Formula & Symmetry & Theory & Result \\
\hline
Ga2Pt3La & No. 191 & r2SCAN & nearest neighbours (Pt–Ga) 2.58 Å; nearest neighbours (La–Ga) 3.25 Å \\
InCrF4 & C2/c & r²SCAN+U & nearest neighbours (Cr–F) 1.89 Å; nearest neighbours (In–F) 2.45 Å \\